First-principles data

ordered Mg0.5Hg0.5Te [No. 216] was studied in HSE06, where its calculated band gap equals 1.07 eV. CrPaO5 [Pbcm] was studied in r²SCAN, where its calculated least direct gap equals 1.27 eV.